Computed values

formula & case & theory & remark & result \\
\hline
As in place of Si at the interface of PdSi(001) on Si(111) & 1.3×10¹⁴ per cm² & HSE06 & an idealized interface; the same calculation in r2SCAN failed its lab check & electron barrier change due to interface doping, Φ$_{Bn}$(doped) − Φ$_{Bn}$(clean) 0.05 eV \\
AuSn on AlN(0001) & - & r²SCAN with HSE06 band edges & this method failed its lab check & electron injection barrier 2.46 eV; hole injection barrier 3.15 eV \\
amorphous SnO2 on Ge & - & dielectric-dependent PBE0 & a learned potential made the glass; this method failed its lab check & theoretical band gap of the dielectric 2.889 eV \\
film of fcc Cu (100) on tetragonal InGaP$_{2}$ (001) [zincblende (100)] & - & r²SCAN+rVV10 & this method failed a lab check: work of separation & work of separation 1.80 J/m² \\